Computed values

## α-cristobalite SiO2(101) with 4.9 single silanols per nm², band of the O-H stretch of OH bonded to Hf (the 2nd highest in wavenumber of 3 such; one mode per cell) at the reacting site before the step Hf-O-H* + Zr(NMe2)4 → Hf-O-Zr(NMe2)3* + HNMe2 (earlier: HfCl4 binds at O-H and loses Cl as HCl, then H2O replaces the grafted group's Cl with OH, releasing HCl (three times)), 1.6 nm² cell
r2SCAN+rVV10 results
remark: such values missed their lab check in r2SCAN+rVV10
harmonic frequency: 3852 cm⁻¹
ν_anh (Morse estimate): 3667 cm⁻¹
harmonic wavenumber after deuteration (H → D): 2806 cm⁻¹